r²SCAN gives Ga$_2$GeO$_5$ (Cmcm) a density of 5.64 g/cm^3, an energy relative to competing phases of 55 meV atom⁻¹ and an atomization energy per atom of 4.86 eV per atom. When Ga2GeO5 (Pnnm) is measured, the density is 4.98 g/cm³.